DFT results

When a neutral Si-on-Ge antisite in Si2CGe [R3m] (28-atom cell) is calculated with GFN1-xTB (tight binding), the DOS within ~0.4 eV of EF is 0.163 states/eV per atom.

When orthorhombic RuSiTi [Pnma] is calculated with r2SCAN meta-GGA, the DOS within ~0.4 eV of EF is 0.473 states/eV per atom.